Task: estimate the DFT (r2SCAN) result for SnNa2SeTe (#11).
Answer: RI at 589 nm 2.276, Im(ñ) at 589 nm 0.955, RI at 193 nm 1.537 and Im(ñ) at 193 nm 1.651

Task: estimate the DFT (LDA) result for HgPb3Te4 (#123) (pressurized to 8 GPa) (remark: doubtful).
Answer: RI at 589 nm 4.022

Task: estimate the DFT (r2SCAN) result for body-centered cubic Nb ((110) plane strained biaxially by +1.6%, remaining dimensions unchanged) (remark: doubtful: two programs disagree under PBEsol).
Answer: RI at 589 nm 3.030
As measured, unstrained Nb (Im-3m) has a refractive index of 2.26 (at 472 nm, bulk sample).

Task: estimate the DFT (PBEsol) result for V3Nb5 (P4/mmm) (remark: doubtful: two programs disagree under PBEsol).
Answer: RI at 589 nm 3.103, Im(ñ) at 589 nm 3.528 and Im(ñ) at 193 nm 2.581

Task: estimate the DFT (r2SCAN) result for CuNbSe3 (R-3) (remark: doubtful: two programs disagree under PBEsol).
Answer: RI at 589 nm 2.696